Simulation summary

Formula	Symmetry	Case	Method	Work function [eV]
TiRhZn(11-20)	P-3m1	film thickness 6.5 Å	PBEsol	4.36
TaCu(1 1 0)	P4/nmm	film thickness 7.9 Å	HSE03	4.32
SrTl	-	(110) film, about 8 Å thick	WC	3.25
MnP-type ZrTe	Pnma	(110) surface, 5.0 Å film	PBEsol	4.00